First-principles data

With rev-vdW-DF2//r2SCAN+rVV10, we obtain for the reaction Si-H* + Si3H8 → Si-SiH(SiH3)2* + H2 on Si₀.₅Ge₀.₅(100)-(2×1):H (1 H per dimer atom) (1.22 nm² surface unit cell) (remark: r2SCAN+rVV10 missed its lab check on barriers; one random arrangement of the alloy) an activation barrier from the adsorbed state of 1.90 eV and an ETS − E(separated reactants) of 1.45 eV. With rev-vdW-DF2//r2SCAN+rVV10, we obtain for the reaction Mo(CO)6 → Mo(CO)5* + CO* at a full inhibitor layer of ethanethiol (bound by EtSH → C2H5S* + ½ H2; 5.0 per nm²) on TiN(100) (clean surface) (1.78 nm² surface unit cell) (remark: not checked against measurements; its electronic state is in doubt) an activation barrier from the adsorbed state of 2.34 eV. With r2SCAN+rVV10, we obtain for the reaction Ru(acac)(CO)2* + H2 → RuH(CO)2* + Hacac on β-Si3N4(0001) with 6.0 OH and 6.0 NH per nm², carrying the product of O-H* + Ru(acac)2(CO)2 → O-Ru(acac)(CO)2* + Hacac (1.50 nm² surface unit cell) (remark: not checked against measurements; the precursor's own reaction is doubtful; the slab has a lower form) an activation barrier from the adsorbed state of 0.81 eV, an ETS − E(separated reactants) of 0.42 eV, a reaction energy before product desorption, relative to the separated reactants of -0.56 eV, an E(separated products) − E(separated reactants) of 0.76 eV and an energy required to desorb the gaseous product of 1.32 eV. Calculations on the reaction RuH(dmpd)* + H2 → RuH2* + Hdmpd on Si(100)-(2×1), with one H on each dimer atom, carrying the product of Si-H* + Ru(dmpd)2 → Si-Ru(dmpd)* + Hdmpd (with further changes of bonds) (1.18 nm² cell) with r2SCAN+rVV10 (remark: not checked against measurements; a higher saddle may lie on the way; includes a rearrangement of the surface; other bonds change too; the precursor's own reaction is doubtful) yield an activation barrier from the adsorbed state of 1.07 eV.